First-principles data

diamond cubic Si (Fd-3m), Re on Si's site, charge +1, spin 1, about Td symmetry by DD-PBE0 on HSE06 geometries -> net spin on all the Re atoms 1.48 electrons, net spin on all the Si atoms 0.52 electrons